First-principles data

Ni₃GeTe₂, free-standing 2D crystal, double layer, interlayer rotation 180°, Te–Te eclipsed across the interface
functional: r²SCAN+D3(BJ)
average DOS within approximately ±0.2 eV of the Fermi level: 0.526 states/eV per atom
bilayer E_bind per unit area: 0.385 J/m^2